Calculated properties

PBEsol ΔSCF run on rhombohedral Ag2Ca3Cl8 [R-3m] (remark: in a strongly distorted host) finished: ΔE_Stokes(Ce³⁺) = 0.27 eV